Calculated properties

Mn$_6$ZnGeN$_2$ (space group P4/mmm), neutral nitrogen-on-zinc antisite defect, 40-atom cell by hybrid DFT (HSE06) → net spin magnetic moment per cell 93.43 μB, largest local magnetic moment (spin contribution) 3.852 μB
NaAg2Cl3 (space group I4/mmm), I substituting for Cl (next to 5 Ag and 1 Na), 1 in 15 by PET-MAD-S 1.6 (machine-learned potential) → substitution energy 0.68 eV
Zr$_5$C$_2$N$_3$ (1 1 0) surface (space group I4/mmm), 6.9 Å film by DFT (r2SCAN) → WF 2.65 eV
Ga7BAs4Sb4 (space group Amm2) by MACE-MPA-0 (machine-learned potential) → K$_0$ 56 GPa